DFT results

ZrScRh₁₀ (space group C2/m, #12) | optB88-vdW | density of states within about 0.4 eV of the Fermi level: 1.151 states/eV per atom
NbCdI4 (space group C2/m) | rVV10 | volume: 34.7 Å³ per atom
In₃Ga₂B₂P₇ (space group R3m, #160) | GFN1-xTB (tight binding) | volume: 21.1 Å³ per atom
TaInF₆ (space group Fm3̄m, #225) | r²SCAN | formation energy: -3.10 eV per atom
Sr₃In₄ (space group Immm, #71) | HSE06 | lowest optical phonon at the zone centre (negative if imaginary): 40.55 cm⁻¹
MgCdTe₂ (space group P4̄m2, #115), (001) plane strained biaxially by -1.2% | AM05 | calculated band gap: 1.47 eV
CdZn₃Hg₂S₅Se (space group Cm, #8), in the MgZn₃Hg₂S₅Se lattice | r²SCAN | lowest optical phonon at the zone centre (negative if imaginary): 10.24 cm⁻¹
Ca₅Ag (space group P4/mmm, #123) | PET-OMAD-S (machine-learned potential) | volume: 34.9 Å³ per atom
Sr₂ZnO₂Br₂ (space group C2/m, #12), (100) plane strained biaxially by -1% | LDA | energy relative to the unstrained cell: 1.066 meV/atom | mean in-plane stress, positive in tension: -0.864 GPa
La₂TaNb₃Ir₄ (space group C222, #21) | PBEsol | volume: 20.7 Å³ per atom
Co₄ZrTaSi₄ (space group Cmmm, #65), (001) plane strained biaxially by -0.8% | PBEsol (remark: without LO-TO splitting) | highest zone-center phonon: 566 cm⁻¹
WAg₂Cu (space group P4/mmm, #123) | PET-OMat-S (machine-learned potential) (remark: without LO-TO splitting) | highest zone-center phonon: 189 cm⁻¹
Sc3PdNi2 (space group P4/mmm) | vdW-DF | calculated band gap: 0.00 eV
rhombohedral LiNbO₃ (space group R3c, #161) | HSE06 | calculated band gap: 5.04 eV; vs measured: band gap = 4.0 eV (approximate value)
KScSe2 (space group R3m) | r2SCAN+D3(BJ) | calculated band gap: 1.82 eV
Sc₃Hf₂AlRh₆ (space group Immm, #71), (010) plane strained biaxially by -3.6% | PBEsol | calculated band gap: 0.00 eV